Computed values

crystal	symmetry	case	functional	remark	result
one Al adatom on unsupported puckered single-layer SnS	-	-	dielectric-dependent range-separated hybrid r2SCAN	one charge is never the lowest in HSE06 (negative U); such values missed their lab check	(+/0) defect level above the top of the valence band 2.00 eV; (+/0) defect level below the bottom of the conduction band 1.08 eV; ε(+1/0) vs. vacuum -3.67 eV; (0/-) defect level above the top of the valence band 2.06 eV; (0/-) defect level below the bottom of the conduction band 1.02 eV; ε(0/-1) vs. vacuum -3.61 eV
extra Rh atom in organosilicate glass (SiCOH) with CH2 as a quarter of its bridges	-	most stable site in each amorphous cell, cell-averaged	PBEsol on r2SCAN geometries	not checked against measurements; the glass is a bond-switching model; inside a band	(3+/2+) defect level above the top of the valence band -1.01 eV
TiZrPb2O6	R3m, #160	Au at an interstitial site (Au_i)	DD-RSH-CAM	a lower state may be missing; spin-orbit coupling matters here, and is left out; less sure for a partly filled d or f shell; this method missed its lab check	(3+/+) defect level above the top of the valence band 1.94 eV; (3+/+) defect level below the bottom of the conduction band 2.48 eV; (+/-) defect level above the top of the valence band 3.15 eV; (+/-) defect level below the bottom of the conduction band 1.26 eV
diamond cubic Si	Fd-3m	Au on Si's site next to interstitial Si, net spin 1 μB at charge 0 and 0 μB at charge -1, in a metastable form at charge 0	HSE06	it has rearranged away from the named sites; one charge is never the lowest (negative U)	(0/-) defect level above the top of the valence band 0.64 eV; (0/-) defect level below the bottom of the conduction band 0.50 eV
zinc-blende GaSb	F-43m, #216	Ga-on-Sb antisite (Ga_Sb), charge-state-specific ground-state geometry	HSE06	not checked against measurements	(-/2-) defect level above the top of the valence band 0.20 eV; pressure derivative of the (-1/-2) level position above the valence-band maximum 4 meV/GPa; pressure coefficient of the (-1/-2) transition level relative to the conduction band, as depth below the CBM 149 meV/GPa
one Au interstitial in FSG (SiOF) with 7% F	-	most stable site in each amorphous cell, cell-averaged	DD-PBE0 on r2SCAN geometries	not checked against measurements; the glass is a bond-switching model; charge or spin leaves the guest in some cells; an electronic state is unsure; this method may prefer other sites; inside a band	(3+/2+) defect level above the top of the valence band -0.12 eV
distorted-rutile NbO2	I41/a, #88	C-for-O substitution (C_O), occupying 16f with 3 Nb neighbours at an average 2.04 Å	DD-RSH-CAM	a lower state may be missing; a charge may not be stable	(0/-) defect level above the top of the valence band 0.98 eV; (0/-) defect level below the bottom of the conduction band 0.55 eV; (-/2-) defect level above the top of the valence band 1.05 eV; (-/2-) defect level below the bottom of the conduction band 0.48 eV
K adatom defect on a suspended 1T-HfSe2 monolayer	-	-	r2SCAN+rVV10+SOC	a shallow level, mostly set by the cell's size; depends on the cell's size; such values missed their lab check	(+/0) defect level above the top of the valence band 0.59 eV; (+/0) defect level below the bottom of the conduction band 0.19 eV; ε(+1/0) vs. vacuum -5.12 eV
ZnGaInO4	P2/m, #10	O-W pair (O_i–W_In), cation-ordered structure, In site coordinated by 6 O, average distance 2.19 Å, total magnetic moment 0 μB for q = +3 and 1 μB for q = +2, metastable configuration for q = +2	HSE06	one charge is never the lowest (negative U)	(3+/2+) defect level above the top of the valence band 2.16 eV; (3+/2+) defect level below the bottom of the conduction band 0.86 eV
Co interstitial in a-HfAl2O5	-	most stable site in each amorphous cell, cell-averaged	DD-PBE0 on r2SCAN geometries	not checked against measurements; a learned potential made the glass	(3+/2+) defect level above the top of the valence band 1.85 eV; (2+/+) defect level above the top of the valence band 4.73 eV; (+/0) defect level above the top of the valence band 5.55 eV; (0/-) defect level above the top of the valence band 5.63 eV
ZnTe	F-43m, #216	Te vacancy (V_Te), total spin moment of 1 μB in the +1 charge state and 0 μB in the 0 charge state	HSE06	one charge is never the lowest (negative U)	(+/0) defect level above the top of the valence band 0.56 eV; (+/0) defect level below the bottom of the conduction band 1.68 eV
rutile MgF2	-	Se-for-F substitution (Se_F)	DD-RSH-CAM	an unsure finite-size correction; a charge may not be stable; the carriers may be the host's own; the host's gap may be too wide; this method missed its lab check	(5+/4+) defect level above the top of the valence band 3.95 eV; (5+/4+) defect level below the bottom of the conduction band 10.27 eV
Ga interstitial in a-HfO2	-	most stable site in each amorphous cell, cell-averaged	DD-PBE0 on r2SCAN geometries	not checked against measurements; a learned potential made the glass	(3+/+) defect level above the top of the valence band 3.89 eV
ordered Ga0.25Al0.75P	P-43m, #215	Mg-for-Al substitution (Mg_Al), ordered alloy	HSE06 + a hydrogenic model with r2SCAN's band mass	not converged with the cell's size; not checked against measurements	(0/-) defect level above the top of the valence band 0.12 eV; (0/-) defect level below the bottom of the conduction band 2.19 eV
wurtzite ZnO	P63mc, #186	vacancy-In pair (V_O–In_Zn), net magnetization 0 μB (q = +3), 1 μB (q = +2), metastable geometry for q = +3	HISS	one charge is never the lowest (negative U); the pair isn't bound at some charges; this method missed its lab check	(3+/2+) defect level above the top of the valence band 1.01 eV; (3+/2+) defect level below the bottom of the conduction band 2.45 eV
wurtzite GaN	-	vacancy-Mn pair (V_Ga–Mn_Ga), charge-state-specific ground-state geometry	DD-r2SCAN	the spin is unsure; not checked against measurements	(+/0) defect level above the top of the valence band 1.17 eV; pressure derivative of the (+1/0) level position above the valence-band maximum 11 meV/GPa; pressure coefficient of the (+1/0) transition level relative to the conduction band, as depth below the CBM 26 meV/GPa
α-quartz SiO2	-	As-Al pair (As_Si–Al_Si), total spin moment of 1 μB in the +1 charge state and 0 μB in the 0 charge state	DD-r2SCAN	-	(+/0) defect level above the top of the valence band 2.14 eV; (+/0) defect level below the bottom of the conduction band 8.44 eV
baddeleyite-type HfO2	-	W at an interstitial site (W_i), charge-state-specific ground-state geometry	HSE06	the spin is unsure; not checked against measurements	(+/0) defect level above the top of the valence band 4.46 eV; pressure derivative of the (+1/0) level position above the valence-band maximum -24 meV/GPa; pressure coefficient of the (+1/0) transition level relative to the conduction band, as depth below the CBM 25 meV/GPa
InAl3As4	P-43m	interstitial Ti, an ordered alloy	r2SCAN with HSE06 band edges	a lower state may be missing; less sure for a partly filled d or f shell	(2+/+) defect level above the top of the valence band 0.68 eV; (2+/+) defect level below the bottom of the conduction band 1.47 eV
Si2CN4	Aea2, #41	Ru-for-Si substitution (Ru_Si)	DD-RSH-CAM	less sure for a partly filled d or f shell; the carriers may be the host's own; a charge may not be stable	(-/2-) defect level above the top of the valence band 4.88 eV; (-/2-) defect level below the bottom of the conduction band 2.57 eV; (2-/3-) defect level above the top of the valence band 6.84 eV; (2-/3-) defect level below the bottom of the conduction band 0.62 eV
Al8SbAs7	F-43m	Ca on Al's site, an ordered alloy, on the 16e site with 4 As neighbours at a mean 2.48 Å	r2SCAN with HSE06 band edges + a hydrogenic model with r2SCAN's band mass	this method missed its lab check	(0/-) defect level above the top of the valence band 0.08 eV; (0/-) defect level below the bottom of the conduction band 1.57 eV
ordered AlSb0.5As0.5	P-4m2, #115	C at an interstitial site (C_i), ordered alloy	DD-RSH-CAM	a lower state may be missing; spin-orbit coupling matters here, and is left out; this method missed its lab check	(+/0) defect level above the top of the valence band 0.23 eV; (+/0) defect level below the bottom of the conduction band 1.20 eV; (0/-) defect level above the top of the valence band 0.97 eV; (0/-) defect level below the bottom of the conduction band 0.45 eV
CuAu-I ordered In0.5Ga0.5As	-	Ru-for-Ga substitution (Ru_Ga), total spin moment of 0 μB in the +1 charge state and 1 μB in the 0 charge state	r2SCAN	one charge would lose its carrier to a band; this method missed its lab check	(+/0) defect level above the top of the valence band 0.37 eV; (+/0) defect level below the bottom of the conduction band -0.07 eV
rhombohedral AlF3	-	Br-for-F substitution (Br_F)	HSE06	a charge may not be stable; the carriers may be the host's own; the host's gap may be too narrow	(3+/2+) defect level above the top of the valence band 0.20 eV; (3+/2+) defect level below the bottom of the conduction band 10.34 eV
MgZnSe2	P-4m2	Ag on Zn's site, an ordered alloy	DD-RSH-CAM	less sure for a partly filled d or f shell; a lower state may be missing; this method missed its lab check	(0/-) defect level above the top of the valence band 0.98 eV; (0/-) defect level below the bottom of the conduction band 2.77 eV
zinc-blende GaAs	-	Te-Ga pair (Te_As–Ga_As), charge-state-specific ground-state geometry	HSE06	-	(0/-) defect level above the top of the valence band 0.54 eV; pressure derivative of the (0/-1) level position above the valence-band maximum 3 meV/GPa; pressure coefficient of the (0/-1) transition level relative to the conduction band, as depth below the CBM 114 meV/GPa
CaF2	Fm-3m, #225	O-O pair (O_F–O_F), charge-state-specific ground-state geometry	r2SCAN	not checked against measurements	(2+/+) defect level above the top of the valence band 1.25 eV; pressure derivative of the (+2/+1) level position above the valence-band maximum -45 meV/GPa; pressure coefficient of the (+2/+1) transition level relative to the conduction band, as depth below the CBM 113 meV/GPa
MgAl2O4 spinel	Fd-3m	Ta on Mg's site	r2SCAN with HSE06 band edges	spin-orbit coupling matters here, and is left out; less sure for a partly filled d or f shell; the host's gap may be too narrow	(2+/+) defect level above the top of the valence band 4.55 eV; (2+/+) defect level below the bottom of the conduction band 2.63 eV; (+/0) defect level above the top of the valence band 6.16 eV; (+/0) defect level below the bottom of the conduction band 1.02 eV; (0/-) defect level above the top of the valence band 6.81 eV; (0/-) defect level below the bottom of the conduction band 0.37 eV
B-Nb2O5	C2/c, #15	Ni-for-Nb substitution (Ni_Nb)	r2SCAN with HSE06 band edges	less sure for a partly filled d or f shell; a charge may not be stable; the host's gap is unsure; this method missed its lab check	(2+/+) defect level above the top of the valence band 1.28 eV; (2+/+) defect level below the bottom of the conduction band 2.78 eV; (+/0) defect level above the top of the valence band 1.39 eV; (+/0) defect level below the bottom of the conduction band 2.67 eV; (0/-) defect level above the top of the valence band 1.40 eV; (0/-) defect level below the bottom of the conduction band 2.66 eV
substitutional defect Lu_Mo in an unsupported 2H-MoS2 sheet one monolayer thick	-	-	dielectric-dependent range-separated hybrid r2SCAN	such values missed their lab check	(-/2-) defect level above the top of the valence band 2.32 eV; (-/2-) defect level below the bottom of the conduction band 0.44 eV; ε(-1/-2) vs. vacuum -4.34 eV
monoclinic ZrO2	-	C at an interstitial site (C_i), net magnetization 0 μB (q = +4), 1 μB (q = +3), metastable geometry for q = +3	HSE06	one charge is never the lowest (negative U)	(4+/3+) defect level above the top of the valence band 3.19 eV; (4+/3+) defect level below the bottom of the conduction band 2.10 eV
luzonite Ga0.75Al0.25As	-	Ti-for-Al substitution (Ti_Al), ordered alloy	r2SCAN with HSE06 band edges	less sure for a partly filled d or f shell; this method missed its lab check	(+/0) defect level above the top of the valence band 0.69 eV; (+/0) defect level below the bottom of the conduction band 0.98 eV; (0/-) defect level above the top of the valence band 1.31 eV; (0/-) defect level below the bottom of the conduction band 0.36 eV